Q: What does PBEsol+DMFT give for La2Ni3ZnSb4 (lanthanum nickel zinc antimonide) [P-4m2]?
A: The max. long-lived d moment (PM state) is 0.046 μB, the highest instantaneous on-site magnetic moment of the d electrons is 0.934 μB and the m*/m_band is 1.131.

Task: estimate the PBEsol+DMFT result for MnIrZn4 intermetallic [Immm] (remark: not the ground state).
Answer: max. long-lived d moment (PM state) 3.325 μB and highest instantaneous on-site magnetic moment of the d electrons 3.476 μB

Task: estimate the PBEsol+DMFT result for Mn3P (manganese phosphide) [P6322] (remark: not the ground state).
Answer: max. long-lived d moment (PM state) 2.237 μB and highest instantaneous on-site magnetic moment of the d electrons 2.786 μB

Q: What does PBEsol+DMFT give for Al4Fe2IrRh [P4/mmm]?
A: The max. long-lived d moment (PM state) is 0.504 μB, the highest instantaneous on-site magnetic moment of the d electrons is 1.675 μB and the m*/m_band is 1.495.

Task: estimate the PBEsol+DMFT result for C8H24N6NiO4 [P-1].
Answer: max. long-lived d moment (PM state) 1.782 μB and highest instantaneous on-site magnetic moment of the d electrons 1.852 μB

Task: estimate the PBEsol+DMFT result for Fe3TlCd2 [P4/mmm].
Answer: max. long-lived d moment (PM state) 2.358 μB and highest instantaneous on-site magnetic moment of the d electrons 2.573 μB

Task: estimate the PBEsol+DMFT result for Mn3Ir intermetallic [P63/mmc].
Answer: max. long-lived d moment (PM state) 0.365 μB, highest instantaneous on-site magnetic moment of the d electrons 2.070 μB and m*/m_band 1.452

Task: estimate the PBEsol+DMFT result for Ni2Cu3 intermetallic [Immm].
Answer: max. long-lived d moment (PM state) 0.239 μB, highest instantaneous on-site magnetic moment of the d electrons 1.001 μB and m*/m_band 1.875